Computed values

At the r²SCAN level, the Si$_{\mathrm{Zr}}$ defect in monoclinic zirconium dioxide in P2$_{1}$/c (M$_{tot}$ = 1 μ_B at q = +1, M$_{tot}$ = 0 μ_B at q = 0, metastable state at q = 0) (remark: it has rearranged away from the named sites; this method missed its lab check) shows a transition level ε(+/0) measured from the VBM of 0.36 eV and a transition level ε(+/0) measured down from the CBM of 3.80 eV. According to r2SCAN+rVV10, (0001) surface of fluorinated α-Al$_{2}$O$_{3}$, 15.3 bridging fluorine atoms per nm², with a further 0.7 HF per nm² adsorbed (surface area of 1.37 nm² per cell) (remark: from a provisional projection) has a ⟨ICOHP⟩ of H–F bonds, added H bound to 1 F of -9.79 eV and an ICOBI_avg (H–F) for added H with 1 H–F bonds of 0.72. According to HISS, interstitial O in amorphous In-Zn oxide (In:Zn = 1:5) (at a site where it rests at charge 0 as a peroxide ion, with O bonded to Zn at 1.96 Å, Zn at 2.01 Å, Zn at 2.17 Å, and O bonded to Zn at 2.05 Å, In at 2.20 Å, Fermi level at the conduction band minimum, against ½O2) (remark: a learned potential made the glass; not checked against measurements, and a related check on crystals missed; one site in one model) has a formation energy in charge state 0 of 1.04 eV and a formation energy in charge state -2 of -0.87 eV. According to ωB97M(2)//PBE0-D3(BJ), the gas-phase reaction In(iPr-fmd)3 + NH3 → In(NH2)(iPr-fmd)2 + HiPr-fmd (iPr-fmd: N,N'-diisopropylformamidinato) (remark: not checked against measurements; the saddle lies below the separated products; the barrier from the reactants' complex may be much higher) has a single-step enthalpy barrier at 298 K from separated reactants of 4.4 kJ mol⁻¹. According to optB88-vdW//rev-vdW-DF2, the reaction Mo(N(CH3)2)(NH)* + H* → Mo(NH)* + HN(CH3)2* on Mo/N-terminated β-Mo2N(001) (remark: the same calculation in rev-vdW-DF2 missed its lab check; the saddle is only one stage's, and another may be higher; a much lower path may exist; DFT didn't follow the whole path) has an E$_{a}$ relative to separately adsorbed reactants of 2.02 eV. At the CCSD(T)//PBE0-D3(BJ) level, the gas-phase reaction Nb(CH3)3Cl2 → Nb(CH3)2Cl2 + CH3 (remark: not checked against measurements) shows a molar reaction enthalpy at 298 K of 196.8 kJ mol⁻¹. At the LC-ωPBE-D3(BJ)/SMD//B3LYP-D4 with no outer waters and a literature proton hydration energy level, the addition of H$_{2}$O to aqueous [Ge(C$_{3}$H$_{3}$O$_{4}$)(OH)$_{3}$] with loss of H⁺ to form [Ge(C$_{3}$H$_{2}$O$_{4}$)(OH)$_{3}$(H$_{2}$O)]⁻ (ligand, in any protonation state: malonate) (remark: the same calculation in ωB97M-V/SMD missed its lab check; the method's mean absolute error on like measurements is 4.1 log units) shows a pK_a at 25 °C of 5.8. According to r²SCAN, the Cl$_{\mathrm{i}}$ defect in Pd (palladium) in Fm$\bar{3}$m (in 1 bar HCl + 1 bar H$_{2}$, provided no compound precipitates) (remark: not checked against measurements; run without spin, though r2SCAN would give the crystal moments) has a log₁₀ solubility of Cl (Cl/host atomic ratio) at 100 °C of -60.4, a log₁₀ solubility of Cl (Cl/host atomic ratio) at 400 °C of -35.9 and a log₁₀ solubility of Cl (Cl/host atomic ratio) at 800 °C of -24.4. At the LAK on r2SCAN geometries level, 3C-SiC:Sn (F-43m, 0.926% of Si sites, [Sn] = 4.5×10²⁰ cm⁻³) (periodic dopants in charge state q = 0, undoped lattice parameters from r2SCAN, w/o SOC) (remark: not checked against measurements) shows a VBM energy of the doped crystal relative to the pristine VBM, after alignment at the host cores of 0.007 eV, a VBM spectral weight of 97 %, a proportion of the VBM wavefunction residing on Sn of 1.1 %, a dopant-induced CB edge shift (host-core reference) of 0.001 eV, a Bloch character retained by the conduction band edge of 99 % and a proportion of the CBM wavefunction residing on Sn of 1.3 %. According to ωB97M-V/SMD//B3LYP-D4, the aqueous cleavage of the Ge-Si bond of GeH(GeH3)2-SiH3 (a cluster model of SiGe) by water (3 further explicit waters, in pure water, direct path with no adduct) (remark: this method missed its lab check; in ωB97M-V/SMD it lies below a neighboring minimum, so is no barrier from that side) has a ΔG(TS2, 2 H transfers) vs. separated reactants at 25 °C of 184.2 kJ mol⁻¹. At the HSE06-D3(BJ)//r2SCAN+rVV10 level, the etch step *Ga + *NH2 + HF(g) → *Ga-F + NH3(g) (HF turning NH2 into NH3; once the site has reacted with 1 HF) on GaN(10$\bar{1}$0) with each topmost Ga capped by one OH and each topmost N by one H (simulation cell of 0.99 nm²) (remark: not checked against measurements; a higher saddle may lie on the way; the saddle covers only a later part of the step) shows a reaction barrier measured from the adsorbed initial state of 1.24 eV and a relative TS energy (separated reactants = 0) of 0.54 eV. According to rev-vdW-DF2, TaHF$_{4}$(a) → TaF$_{4}$(a) + H(a) on the Al-terminated (110) face of Al$_{3}$Ta has a d(Ta–H) at the transition state for the bond being cleaved of 2.48 angstrom, a modulus of the imaginary harmonic frequency of the transition structure on a rigid slab of 178 cm-1, a net atomic Bader charges summed over the adsorbate in the transition state of -2.33 e and a change in forward activation energy on including zero-point energy of -0.07 eV. According to DD-PBE0 on r2SCAN+rVV10 geometries, AgTaO$_{3}$ (silver tantalate) in R$\bar{3}$c has a theoretical band gap of 3.2 eV. According to ωB97X-D3(BJ), the gas-phase reaction C6H5NH2 + Si(NH2)(OSiH3)3 → NH3 + Si(OSiH3)3(NHC6H5) (second reactant: a molecular model of an amino group on oxide; surface modeled: silicon oxynitride) has a S(TS) − S(separated reactants) at 298 K and 1 bar on the singlet spin surface of -241.5 J/(mol K) and a zero-point energy of the singlet transition state relative to the separated reactants of 2.1 kJ mol⁻¹. At the r2SCAN+rVV10 level, bis(cyclopentadienyl)dimethylhafnium adsorbed on clean (111) surface of copper (A = 0.88 nm² per cell) shows a change in surface dipole moment per simulation cell upon adsorption (positive when its positive end faces outward) of 0.50 e Å, an adsorption-induced work function change of -1.01 eV, a zero-point energy (ZPE) contribution to the adsorption energy of -0.02 eV and an entropy change on adsorption (harmonic approximation, 250 °C, 1 bar) of -180 J/(mol K). At the harmonic transition-state theory on rev-vdW-DF2 level, the reaction Ti(N(CH3)2)2* + H* → Ti(N(CH3)2)* + HN(CH3)2* on Si-terminated C49-TiSi2(021) (axes a < c < b) (remark: this method missed its lab check on barriers; the saddle is only one stage's, and another may be higher; DFT didn't follow the whole path) shows a log₁₀(k$_{1}$/s⁻¹), forward step, per site with θ = 1 for each adsorbed reactant, T = 200 °C of -0.9, a log₁₀(k$_{1}$/s⁻¹), forward step, per site with θ = 1 for each adsorbed reactant, T = 300 °C of 1.7, a log₁₀(k$_{1}$/s⁻¹), forward step, per site with θ = 1 for each adsorbed reactant, T = 400 °C of 3.6 and a log10 of the reverse reaction rate per site in s⁻¹ at unit coverages and 300 °C of 3.7. At the rev-vdW-DF2 level, Ru(10$\bar{1}$1) with adsorbed CHCOH (remark: this method missed its lab check on binding energies) shows a free energy of adsorption with harmonic vibrational contributions at 200 °C and 10 Pa of -2.63 eV, a free energy of adsorption with harmonic vibrational contributions at 300 °C and 10 Pa of -2.35 eV and a free energy of adsorption with harmonic vibrational contributions at 400 °C and 10 Pa of -2.08 eV. At the r2SCAN+rVV10 level, Hf(NMe2)4 adsorbed on bare TiN(100) (molecular adsorption, coverage 0.86 nm⁻²) shows a Q$_{Bader}$(adsorbate), net of -0.22 e and a work function shift upon adsorption of -0.39 eV. According to RPBE//rev-vdW-DF2, the elementary step cyclo[CCCH$_{2}$CH$_{2}$CHCHCH$_{2}$CH]* + O* -> cyclo[CCCH$_{2}$CH$_{2}$CCHCH$_{2}$CH]* + OH* on the Rh(211) surface has an E$_{a}$ relative to separately adsorbed reactants of 1.90 eV. At the transition-state theory on r2SCAN+rVV10 level, the reaction Hf-O + NH3 → Hf-NH2 + H-O of one molecule with one Hf-O bond in amorphous-phase HfO$_{2}$ (single typical site: bond length 2.04 Å, Hf under attack with 6 O neighbors, departing O with 3 Hf neighbors and angles to the bond of 103° and 140°) (remark: not checked against measurements; a learned potential made the glass; other bonds change too; the search is unsure in glasses with a metal; includes the molecule's move from another atom, where it may react more easily; the attacked bond doesn't fully break; no tunnelling or back reaction) shows a log₁₀ k (k in s⁻¹, from the reactant complex, 400 °C) of -4.7 and a log₁₀ k (k in s⁻¹, from the reactant complex, 900 °C) of 2.9. At the LAK ΔSCF on r2SCAN geometries level, a Zn atom (with a share of the trapped electrons; neighbours O at 1.95, 1.99 and 2.11 Å; nearest metal Ga at 2.34 Å; 3.88 Å from the defect) at interstitial H (charge -1; as a hydroxyl; nearest metals Zn at 2.3 Å, Zn at 2.4 Å, Ga at 2.5 Å, Ga at 2.6 Å and In at 2.6 Å) in non-crystalline In–Ga–Zn oxide with [In]:[Ga]:[Zn] = 3:1:1 (remark: not checked against measurements; a learned potential made the glass; it may ionize in a larger cell; metals trap two of the electrons, and in HSE06 such forms are almost never as stable as charge +1; without the cell's charged background, about 0.2 eV higher per unit of positive charge) shows a Zn 2p BE shift vs. mean Zn BE of the defect-free film of -0.21 eV. According to HSE06, the B$_{\mathrm{C}}$ defect in zinc-blende silicon carbide (3C polytype, charge 0, spin 1/2, about C1 symmetry, nucleus: B with 4 Si at 1.92 to 2.02 Å, part of the defect and with the most spin) (remark: in a test radical the isotropic part was over 25% off the all-electron value) has a ¹¹B Fermi contact term A$_{iso}$ of 8.26 MHz and an axial part b of the boron-11 hyperfine tensor (where A∥ = a + 2b) of 23.3 MHz. At the r²SCAN level, the coherent twin boundary with (111) as the twin plane in BeSe (beryllium selenide) in F$\bar{4}$3m (twinned by rotation, polarity preserved) shows an excess volume per unit fault area, ΔV/A of 0.017 angstrom and a −eΔφ across the fault, going toward the cation face (φ = electrostatic potential) of -0.005 eV. According to PBE0-D3(BJ)/SMD//B3LYP-D4 with no outer waters, the aqueous conversion of [La(SO4)(H2O)7]⁺ (capped square antiprismatic, singlet, ligand bound by 2 sulfuryl O) to [La(SO4)(H2O)7]⁺ (square antiprismatic, singlet, ligand bound by 1 sulfuryl O) (ligand, in any protonation state: sulfate) (remark: not checked against measurements) has a standard Gibbs energy change (ΔG°, 25 °C) of 3.6 kJ mol⁻¹. At the r2SCAN+rVV10//rev-vdW-DF2 level, the reaction Sc(MeCp)3(g) + 3/2 [AlCl3]2(g) + 3 H2(g) → Al3Sc(s) + 3 cyclo[C(CH2)CHCHCHCH](g) + 9 HCl(g) (remark: this method missed its lab check, putting depositions too far uphill) shows an electronic energy change of the reaction, ΔE of 17.63 eV, a ΔG$_{rxn}$ (200 °C, each gas at 1 bar) of 12.53 eV, a ΔG$_{rxn}$ (300 °C, each gas at 1 bar) of 11.58 eV and a ΔG$_{rxn}$ (400 °C, each gas at 1 bar) of 10.64 eV. At the r²SCAN level, the 12 O atoms (those within 4 Å of the defect) at an O vacancy (charge 0; the missing O was bonded to 1 Ga and 3 Zn; nearest metals Zn at 1.5 Å, Ga at 1.5 Å, Zn at 2.0 Å, Zn at 2.3 Å and Zn at 3.4 Å) in non-crystalline In–Ga–Zn oxide with [In]:[Ga]:[Zn] = 1:3:6 (remark: not checked against measurements; a learned potential made the glass) shows a mean O 1s ΔBE (initial state, same atoms, defective minus defect-free) of 0.04 eV. At the HSE06 (partly with r2SCAN force constants) + T-matrix and Boltzmann transport level, the O$_{\mathrm{N}}$ defect in wurtzite aluminum nitride in P6$_{3}$mc (q = -1, O relaxed off-site, no electron–phonon scattering, defect density 1e20 cm⁻³, isotropic average) (remark: the same calculation in r2SCAN missed its lab check on dopants that give free carriers; the defect's scattering is probably a little low) shows a phonon thermal conductivity at room temperature with defect-induced force-constant changes but no mass difference of 116 W/mK. According to transition-state theory on rev-vdW-DF2//r2SCAN+rVV10, tricarbonyl(trimethylenemethane)ruthenium adsorbed on a full inhibitor layer of butyl(dimethylamino)dimethylsilane (bound by SiMe2(nBu)(NMe2) + H* → SiC6H15* + C2H7N; 0.7 per nm²) on amorphous SiO$_{2}$ with a methylated surface, used as a model of SiOCH, having 2.8 Si-CH$_{3}$ and 1.4 OH per square nanometer (A = 1.45 nm² per cell) (remark: not checked against measurements; one patch of a glass that a learned potential made; the slab may have a lower form; with estimated vibrations) has a 150 °C rate constant for desorption as the intact molecule, as log10(k/s⁻¹) of 12.6. According to PBEsol, polar orthorhombic (Pca21) Hf0.5Zr0.5O2 with Ba on 3.12% of the cation sites and compensating vacancies on 1.56% of the O sites ((001) film at 0% biaxial strain, one quasi-random Zr16Hf15BaO63 cell) (remark: not checked against measurements) has an a-axis lattice constant of 5.262 angstrom, a lattice constant b of 5.037 angstrom and a c-axis lattice parameter of 5.084 angstrom. At the PBEsol level, AlN, layered hexagonal, buckling suppressed by constraint, La dopant on 8.33% of cation sites (wz (0001) in-plane lattice, ε$_{∥}$ = +1%, 1 SQS, Al$_{44}$La$_{4}$N$_{48}$) (remark: not checked against measurements) shows an a-axis lattice constant of 3.218 angstrom and a c-axis lattice parameter of 4.597 angstrom. According to ωB97M-V/SMD//B3LYP-D4, the scission of the Si-N bond of Si(OH)$_{3}$-NHSiH$_{3}$ (a Si3N4 model cluster) by HF$_{2}$⁻ in aqueous solution (3 extra explicit H2O, [etchant] = 1 M, associative pathway) (remark: this method missed its lab check) has a complexation free energy at 25 °C (reactant complex minus separated reactants) of 10.0 kJ mol⁻¹, a first transition-state free energy with respect to infinitely separated reactants (silicon–fluorine bond formation and hydrogen transfer, 25 °C) of 44.8 kJ mol⁻¹, a Gibbs energy change from the separated reactants to the first intermediate (adduct) at 25 °C of 29.0 kJ mol⁻¹, a ΔG(TS2, 2 H transfers) vs. separated reactants at 25 °C of 56.5 kJ mol⁻¹, a ΔG of the second intermediate vs. separated reactants (adduct, 25 °C) of -4.4 kJ mol⁻¹ and a free energy of the third transition state (Si-N bond breaking) with respect to the isolated reactants at 25 °C of 2.9 kJ mol⁻¹. According to HSE06 on r2SCAN geometries, an In atom (bonded to 5 O; to 6 O without the defect; 2.23 Å from the defect) at an O vacancy holding one H (charge +1; as H on metal; the missing O was bonded to 1 In and 2 Ga; nearest metals Ga at 1.8 Å, In at 2.2 Å, Ga at 2.3 Å, Ga at 3.4 Å and Ga at 3.7 Å) in amorphous oxide of In and Ga in the atomic ratio 1:5 (remark: such values missed their lab check, which had only other elements; a learned potential made the glass) has a ¹¹⁵In C_Q of 366 MHz.